Q: What does GW (G₀W₀@r2SCAN) give for SrSbNO₂ (Ima2)?
A: The calculated Eg (direct) is 1.716 eV.

Q: What does PET-OMat-S (machine-learned potential) give for Co₂ZrGe₂ (I4/mmm)?
A: The atomic volume is 14.7 Å³ per atom.

Q: What does PET-OMat-S (machine-learned potential) give for MgNa2SnS4 (I-4)?
A: The atomic volume is 26.7 Å³ per atom.

Task: estimate the r²SCAN result for TiSi2-type RuAl₂ (biaxial ε∥ = -1%, (100) plane).
Answer: frequency of the lowest Γ-point optical mode (negative values denote imaginary frequencies) 131.4 cm^-1

Task: estimate the HSE result for Li₂PbCl₄ (C2/m).
Answer: calculated Eg (direct) 5.082 eV

Task: estimate the r2SCAN+D3(BJ) result for Sn4TiS4Se6 (P3m1) (at 1 GPa).
Answer: atomic volume 23.4 Å³ per atom

Q: What does PET-MAD-S 1.6 (machine-learned potential) give for YInSTe (R3m)?
A: The elastic stiffness coefficient c44 is 14.64 GPa, the Poisson's ratio (Voigt–Reuss–Hill average) is 0.301, the polycrystalline longitudinal elastic wave velocity vl is 3.423 km/s, the polycrystalline shear wave velocity is 1.825 km/s and the Debye temperature from elastic wave velocities is 194.8 K.

Q: What does HSE12 give for ZrCu2Ni2Ga (Imm2)?
A: The DOS within ~0.2 eV of EF is 0.438 states/eV per atom.

Q: What does r²SCAN give for CsBaSrO₆I (R3) (remark: doubtful)?
A: The atomic volume is 18.8 Å³ per atom.

Task: estimate the GGA-PBEsol result for Ta₃WCN₃ (Pm).
Answer: frequency of the lowest Γ-point optical mode (negative values denote imaginary frequencies) 157.5 cm^-1

Task: estimate the HSE result for ScPtPdIn (F4̄3m).
Answer: incompressibility 142 GPa

Q: What does MACE-MPA-0 (machine-learned potential) give for NaGaGeO₄ (I4̄)?
A: The formation energy is -1.97 eV/atom.

Q: What does MACE-MPA-0 (machine-learned potential) give for ZrPd₃Au₂ (Cmmm) (biaxial ε∥ = +1%, (001) plane)?
A: The ΔE vs. the undeformed cell is 1.746 meV/atom and the average in-plane stress (σxx + σyy)/2 (tensile > 0) is 1.610 GPa.

Q: What does r²SCAN give for AgZnPO₄ (silver zinc phosphate) (I4̄) (biaxial ε∥ = +0.8%, (001) plane) (remark: without LO-TO splitting)?
A: The maximum zone-center phonon frequency (no LO-TO splitting) is 1019 cm^-1.

Q: What does mBEEF give for Pb2GeSSe2 (Imm2)?
A: The average electron effective mass is 0.18 m_e.

Q: What does LDA give for Mg5SSe4 (I4/mmm) (remark: doubtful: it includes the strain energy of another functional's geometry)?
A: The formation energy is -1.34 eV/atom.

Task: estimate the r²SCAN result for Y₂Zn₆Ga (P3̄m1).
Answer: atomic volume 17.7 Å³ per atom

Q: What does r²SCAN give for CuIn (P6₃/mmc) (ε_[11̄00] = +1.5%, uniaxial)?
A: The DOS within ~0.2 eV of EF is 0.422 states/eV per atom, the mean carrier speed at the Fermi energy is 10.55 10⁵ m/s, the ΔE vs. the undeformed cell is 0.193 meV/atom and the uniaxial stress (tension positive) is 0.309 GPa.

Task: estimate the MS2 result for RbLiZnF₆ (P312) (at the lattice parameters of RbLiHgF₆).
Answer: DOS within ~0.2 eV of EF 1.182 states/eV per atom

Task: estimate the HSE result for In4Ga3AlSb8 (P-4m2).
Answer: calculated bandgap energy 0.54 eV

Task: estimate the r²SCAN result for SrCoO₆Br (P312) (remark: doubtful).
Answer: reciprocal of the direction-averaged inverse hole effective mass 5.323 m_e

Q: What does MS2 give for Pb2SnZnTe4 (Pm)?
A: The formation energy is -0.21 eV/atom.

Q: What does r²SCAN give for Mg₂SeTe (I4̄2d) (at a pressure of 4.5 GPa) (remark: without LO-TO splitting)?
A: The maximum zone-center phonon frequency (no LO-TO splitting) is 337 cm^-1.

Task: estimate the PET-MAD-S 1.6 (machine-learned potential) result for Ge₆S₂Te₃Se (Cm).
Answer: incompressibility 29 GPa

Task: estimate the GGA-PBEsol result for ZrAg₂Au (I4/mmm).
Answer: DOS within ~0.2 eV of EF 0.597 states/eV per atom, mean carrier speed at the Fermi energy 4.159 10⁵ m/s, Hill-averaged shear modulus GH 43.21 GPa, Hill-averaged Young's modulus 117.8 GPa, elastic stiffness coefficient c11 182.8 GPa and elastic stiffness coefficient c12 124.2 GPa

Q: What does HSE give for Y4Al3N7 (R3m)?
A: The calculated Eg (direct) is 1.962 eV and the reciprocal of the direction-averaged inverse hole effective mass is 0.461 m_e.

Task: estimate the HSE result for CaIrSn (P4/nmm) (remark: without LO-TO splitting).
Answer: maximum zone-center phonon frequency (no LO-TO splitting) 208 cm^-1

Q: What does PET-MAD-S 1.6 (machine-learned potential) give for Hf₂GaSb₃ (P4̄m2) (at a pressure of 4.5 GPa)?
A: The frequency of the lowest Γ-point optical mode (negative values denote imaginary frequencies) is 73.22 cm^-1.

Task: estimate the LDA result for H2AlI5 (P1).
Answer: atomic volume 30.6 Å³ per atom

Q: What does MACE-MPA-0 (machine-learned potential) give for Pd₂GeSi (Fm3̄m)?
A: The atomic volume is 15.1 Å³ per atom.

Task: estimate the r2SCAN+SOC result for CdZrZn₂ (P4/mmm).
Answer: DOS within ~0.2 eV of EF 0.416 states/eV per atom and mean carrier speed at the Fermi energy 6.662 10⁵ m/s

Q: What does r²SCAN give for ZrCuNi₃Ga (R3m)?
A: The atomic volume is 13.0 Å³ per atom.